MgSeO₄ (I4̄, no. 82), under biaxial strain of -1.5% in the (001) plane
functional: SevenNet-l3i5+D3(BJ) (machine-learned potential)
volume: 18.0 Å³ per atom

calcium silver copper silicide (CaAgCuSi₂) (I4̄m2, no. 119), under an applied pressure of 6 GPa
functional: r2SCAN+SOC
volume: 16.6 Å³ per atom

BaSrO2 (P4/mmm)
functional: HSE06
volume: 19.3 Å³ per atom

Cu-In-Sn compound CuInSn (P4₂/mmc, no. 131)
functional: optB86b-vdW
volume: 21.7 Å³ per atom